First-principles data

Crystal	Symmetry	Case	Theory	Remark	Result
AsP4Sc	P21/m	-	an independent-particle absorption spectrum (r²SCAN, shifted to G0W0's gap)	-	absorption coefficient at 1064 nm 2.09 per μm; birefringence value (Δn) at λ = 1064 nm 0.362; real part of the complex refractive index at 1064 nm 4.14; theoretical absorption onset offset E_onset − Eg 0.33 eV
NbTeI	R3m	gap: G0W0, wavelength: 1064, thickness: 500	an independent-particle absorption spectrum (r²SCAN+rVV10, shifted to G0W0's gap)	on G0W0's gap	absorption coefficient at 1064 nm 0.14 per μm; photovoltaic efficiency limit for an absorber thickness of 500 nm 22.8 %; real part of the complex refractive index at 1064 nm 3.50; birefringence value (Δn) at λ = 1064 nm 0.290